Simulation summary

According to r2SCAN+rVV10, NdIrPt₂Be₂ (Pmma) has a crystal density of 13.76 g cm⁻³, a decomposition energy ΔEd (compound minus competing phases) of -27 meV atom⁻¹ and a DOS(EF) of 0.34 per eV per atom.